Calculated properties

When La$_{8}$Ru$_{3}$Ir (Cm) is calculated with r2SCAN meta-GGA, the first-neighbor distance r(La–Ru) is 2.47 Å and the first-neighbor distance r(La–Ir) is 2.78 Å.